Task: estimate the r²SCAN result for Ti3ZnC (space group Pm-3m).
Answer: ρ 5.14 g/cm3, decomposition energy ΔEd (compound minus competing phases) 7 meV/atom, energy of cohesion 5.19 eV atom⁻¹ and D(EF) 0.59 per eV per atom

Q: What does r2SCAN+rVV10 give for the (100) surface of Cu3TaTe2Se2 (space group F-43m)?
A: The ionization energy is 4.58 eV.

Q: What does r2SCAN+D4 give for SbSe2 (space group C2/m)?
A: The K0 is 27 GPa.

Q: What does r²SCAN give for Li8Mn13O32 (space group R32)?
A: The volume per atom is 10.0 A^3/atom.